First-principles data

Calculations on a neutral vacant silicon site (Vac_Si) in MoGeSi in P4/nmm, No. 129 (24-atom cell, from the pure elements) with DFT-r2SCAN yield a formation energy E_f of 2.65 eV.

Calculations on a neutral vacant oxygen site (Vac_O) (4-fold site) in BaAlP₂O₈ in P3̄m1, No. 164 (36-atom cell, from the pure elements) with mBEEF (remark: doubtful: it includes the strain energy of another functional's geometry) yield a formation energy E_f of 0.66 eV.

Calculations on a neutral vacant hafnium site (Vac_Hf) (13-fold site) in Co₂Hf₃Si₄ in C2/m, No. 12 (27-atom cell, from the pure elements) with SevenNet-0 (machine-learned potential) yield a formation energy E_f of 3.15 eV.

Calculations on a neutral vacant tin site (Vac_Sn) (3-fold site) in Sn₄Bi₂P in R3̄m, No. 166 (28-atom cell, from the pure elements) with vdW-DF-C09 (remark: doubtful: it includes the strain energy of another functional's geometry) yield a formation energy E_f of 1.18 eV.

With DFT-PBEsol, we obtain for neutral antisite calcium on the indium sublattice (Ca_In) (10-fold site) in CaCu₄In₈ in C2/m, No. 12 (26-atom cell, from the pure elements) a formation energy E_f of -0.45 eV.

Calculations on neutral antisite iron on the scandium sublattice (Fe_Sc) (20-fold site) in ScFe₃ in R3̄m, No. 166 (36-atom cell, Fe-rich) with DFT-PBEsol yield a formation energy E_f of 1.94 eV.

Calculations on neutral antisite tin on the zirconium sublattice (Sn_Zr) in ZrSn₂Se₆ in P3̄m1, No. 164 (36-atom cell, from the pure elements) with r2SCAN+D3(BJ) yield a formation energy E_f of 3.95 eV.

With AM05, we obtain for neutral antisite nickel on the sulfur sublattice (Ni_S) in FeNi₂S₄ in I4₁/amd, No. 141 (28-atom cell, from the pure elements) (remark: doubtful: it includes the strain energy of another functional's geometry) a formation energy E_f of 3.50 eV.

Calculations on a neutral Y vacancy (site 2 of 2) in Y3AgGa12 in P4/mmm (32-atom cell, from the pure elements) with r2SCAN+D3(BJ)-ATM (remark: doubtful: it includes the strain energy of another functional's geometry) yield a formation energy E_f of 3.02 eV.

Calculations on a neutral vacant selenium site (Vac_Se) in Y₈NSe₃S₃ in R3̄m, No. 166 (30-atom cell, from the pure elements) with PET-MAD-S 1.6 (machine-learned potential) yield a formation energy E_f of 4.00 eV.

Calculations on neutral antisite aluminum on the antimony sublattice (Al_Sb) (site 2 of 2) in ordered AlP₀.₄Sb₀.₆ in I4̄m2, No. 119 (50-atom cell, from the pure elements) with DFT-PBEsol yield a formation energy E_f of 2.59 eV.

Calculations on a neutral vacant antimony site (Vac_Sb) (site 2 of 2) in ordered In₀.₂₅Al₀.₇₅As₀.₅Sb₀.₅ in R3m, No. 160 (32-atom cell, from the pure elements) with DFT-HSE06 (remark: doubtful: it includes the strain energy of another functional's geometry) yield a formation energy E_f of 3.90 eV.

Calculations on a neutral vacant tantalum site (Vac_Ta) (site 3 of 3) in Hf₃Ta₃NbC₇ in P1, No. 1 (28-atom cell, from the pure elements) with DFT-r2SCAN yield a formation energy E_f of 5.97 eV.

With DFT-r2SCAN, we obtain for a neutral vacant gold site (Vac_Au) in Ti₃Ru₂Au in P4/mmm, No. 123 (24-atom cell, from the pure elements) a formation energy E_f of 1.78 eV.

With DFT (LDA), we obtain for neutral antisite phosphorus on the aluminum sublattice (P_Al) (next to 1 As and 3 P) in Ga₃Al₃P₄As₂ in Cm, No. 8 (36-atom cell, from the pure elements) (remark: doubtful: it includes the strain energy of another functional's geometry) a formation energy E_f of 2.79 eV.

With PET-OMat-S (machine-learned potential), we obtain for a neutral Cr vacancy in VCrMnSi in F-43m (32-atom cell, from the pure elements) a formation energy E_f of 1.18 eV.

Calculations on a neutral vacant tungsten site (Vac_W) in ordered W₀.₅Mo₀.₅S₁.₅Se₀.₅ in Imm2, No. 44 (24-atom cell, from the pure elements) with SevenNet-0+D3(BJ) (machine-learned potential) yield a formation energy E_f of 3.70 eV.

Calculations on a neutral H interstitial in MnAu9Ag2 in P4/mmm (24-atom cell, from the pure elements) with DFT-PBEsol (remark: not the ground state) yield a formation energy E_f of 0.74 eV.

With rev-vdW-DF2, we obtain for a neutral Au vacancy (next to 4 Al and 8 Pd) in Pd4Au3Al in I4/mmm (32-atom cell, from the pure elements) (remark: doubtful: it includes the strain energy of another functional's geometry) a formation energy E_f of 1.00 eV.

Calculations on a neutral Po vacancy in LaPo in Fm-3m (32-atom cell, Po-rich) with rev-vdW-DF2 (remark: doubtful: it includes the strain energy of another functional's geometry) yield a formation energy E_f of 3.39 eV.

Calculations on a neutral vacant silver site (Vac_Ag) in Y₄Ag in I4/m, No. 87 (25-atom cell, Ag-rich) with r2SCAN+SOC (remark: doubtful: it includes the strain energy of another functional's geometry) yield a formation energy E_f of 1.40 eV.

Calculations on neutral antisite scandium on the silver sublattice (Sc_Ag) in ScAgTe₂ in R3m, No. 160 (28-atom cell, from the pure elements) with SevenNet-0 (machine-learned potential) yield a formation energy E_f of -1.18 eV.

With DFT-HSE06, we obtain for a neutral vacant lanthanum site (Vac_La) in La₂CuGa₄Al₃ in P4̄m2, No. 115 (30-atom cell, from the pure elements) (remark: doubtful: it includes the strain energy of another functional's geometry) a formation energy E_f of 3.92 eV.

Calculations on a neutral vacant gallium site (Vac_Ga) (site 6 of 7) in Ga₇PSb₆ in P1, No. 1 (28-atom cell, from the pure elements) with DFT-HSE06 (remark: doubtful: it includes the strain energy of another functional's geometry) yield a formation energy E_f of 2.83 eV.